DFT results

MACE-MPA-0 (machine-learned potential) run on Co2Pt2PdNi [C2/m], +0.5% biaxial strain in the (001) plane finished: energy relative to the unstrained cell = 0.695 meV/atom, mean in-plane stress, positive in tension = 1.635 GPa
GFN1-xTB (tight binding) run on Si5GeN8 [Pm], uniaxial strain ∥ [100]: +1.5% finished: energy relative to the unstrained cell = 1.635 meV/atom, uniaxial stress, positive in tension = 3.052 GPa
DFT-PBE run on Nb2Zr2HfO10 [R-3m], under biaxial strain of +2% in the (0001) plane finished: energy relative to the unstrained cell = 5.881 meV/atom, mean in-plane stress, positive in tension = 4.529 GPa
EAM (force field) run on gamma-CuTi, under biaxial strain of +0.75% in the (110) plane finished: energy relative to the unstrained cell = 1.100 meV/atom, mean in-plane stress, positive in tension = 1.554 GPa
MACE-MPA-0+D3(BJ) (machine-learned potential) run on GeSi2O6 [C222], under biaxial strain of +3% in the (001) plane finished: energy relative to the unstrained cell = 9.699 meV/atom, mean in-plane stress, positive in tension = 3.521 GPa
PET-OMAD-S (machine-learned potential) run on ZrSiC2 [P6_3mc], under biaxial strain of -0.75% in the (0001) plane finished: energy relative to the unstrained cell = 1.332 meV/atom, mean in-plane stress, positive in tension = -2.123 GPa
DFT (LDA) run on Zn4Se3Te [Cm], uniaxial strain ∥ [010]: +1% finished: energy relative to the unstrained cell = 0.582 meV/atom, uniaxial stress, positive in tension = 0.805 GPa
PET-OMAD-S (machine-learned potential) run on YMo4N5 [P4/mmm], +3% uniaxial strain along [001], other dimensions held finished: energy relative to the unstrained cell = 11.35 meV/atom, uniaxial stress, positive in tension = 6.828 GPa
SevenNet-0 (machine-learned potential) run on θ-TaN [P-6m2], +1% biaxial strain in the (0001) plane finished: energy relative to the unstrained cell = 3.828 meV/atom, mean in-plane stress, positive in tension = 5.531 GPa
Tersoff (force field) run on 21R-SiC [R3m], -0.75% uniaxial strain along [1-100] finished: energy relative to the unstrained cell = 0.895 meV/atom, uniaxial stress, positive in tension = -3.797 GPa
DFT-PBEsol run on VGaRb4F12 [P-3m1], uniaxial strain ∥ [0001]: -1.5% finished: energy relative to the unstrained cell = 0.154 meV/atom, uniaxial stress, positive in tension = -0.189 GPa
PBE+D3(BJ) run on GaInSSe [R3m], under biaxial strain of +0.8% in the (0001) plane finished: energy relative to the unstrained cell = 0.891 meV/atom, mean in-plane stress, positive in tension = 0.770 GPa
DFT-PBEsol run on SrCa3F8 [Pm-3m], +1% uniaxial strain along [111] finished: energy relative to the unstrained cell = 0.251 meV/atom, uniaxial stress, positive in tension = 0.827 GPa
MACE-MPA-0 (machine-learned potential) run on SnPbSTe [Pmm2], under biaxial strain of +3% in the (001) plane finished: energy relative to the unstrained cell = 11.57 meV/atom, mean in-plane stress, positive in tension = 1.901 GPa
PET-OMat-S (machine-learned potential) run on Sc2InAl2N5 [C2/m], +0.5% biaxial strain in the (010) plane finished: energy relative to the unstrained cell = 0.694 meV/atom, mean in-plane stress, positive in tension = 2.106 GPa
DFT-PBE run on Cu3VO4 [I-42m], +3% uniaxial strain along [100] finished: energy relative to the unstrained cell = 0.601 meV/atom, uniaxial stress, positive in tension = 0.506 GPa
PET-MAD-S 1.6+D3(BJ) (machine-learned potential) run on PbLa2S4 [I-42d], uniaxial strain ∥ [110]: -1.5% finished: energy relative to the unstrained cell = 0.845 meV/atom, uniaxial stress, positive in tension = -0.834 GPa
DFT-PBEsol run on BaSrZr2O6 [Amm2], -1% biaxial strain in the (001) plane finished: energy relative to the unstrained cell = 3.023 meV/atom, mean in-plane stress, positive in tension = -3.171 GPa
DFT-PBE run on Zr3Ge3N8 [Imm2], uniaxial [001] strain of +2%, laterally clamped finished: energy relative to the unstrained cell = 3.120 meV/atom, uniaxial stress, positive in tension = 4.239 GPa
DFT-PBE run on wurtzite AlP [P63mc], +3% uniaxial strain along [11-20], other dimensions held finished: energy relative to the unstrained cell = 8.269 meV/atom, uniaxial stress, positive in tension = 4.206 GPa
DFT-PBE run on Sn2Ge3SiN8 [C2/m], uniaxial strain ∥ [100]: +1.6% finished: energy relative to the unstrained cell = 3.139 meV/atom, uniaxial stress, positive in tension = 5.660 GPa
DFT-PBEsol run on SnSiO4 [P21], +1% biaxial strain in the (010) plane finished: energy relative to the unstrained cell = 0.135 meV/atom, mean in-plane stress, positive in tension = 0.494 GPa
SevenNet-0 (machine-learned potential) run on SnHfPb2O6 [P4/m], under biaxial strain of -0.75% in the (001) plane finished: energy relative to the unstrained cell = 1.286 meV/atom, mean in-plane stress, positive in tension = -1.954 GPa
vdW-DF-C09 run on BAlSb2 [R3m], under biaxial strain of +1% in the (0001) plane finished: energy relative to the unstrained cell = 2.038 meV/atom, mean in-plane stress, positive in tension = 1.320 GPa